BiAlTe3 (space group P21/m) by PET-MAD-S 1.6 (machine-learned potential) → enthalpy of formation -0.35 eV per atom
Hf2CoCuGe2 (space group P3m1) by PBEsol → enthalpy of formation -0.65 eV per atom
Ag3Cu (space group R-3m) by r2SCAN+D3(BJ)-ATM → enthalpy of formation 0.07 eV per atom
TiNb2C (space group P63/mmc) by SevenNet-0 (machine-learned potential) → enthalpy of formation -0.40 eV per atom